Simulation summary

We ran collision-limit rate theory on ωB97M-V//ωB97X-D3(BJ) on the gas-phase abstraction Al(CH3CH(CH3)O)(CH3)2 + Br → Al(CH3C(CH3)O)(CH3)2 + HBr (remark: no saddle was found, and the real rate may be far lower; the pair may be trapped as a complex) and found that its upper bound on log₁₀(k∞/k_coll) at 100 °C is -2.3, its upper bound on log₁₀(k∞/k_coll) at 200 °C is -1.4, its upper bound on log₁₀(k∞/k_coll) at 300 °C is -0.9 and its upper bound on log₁₀(k∞/k_coll) at 400 °C is -0.6.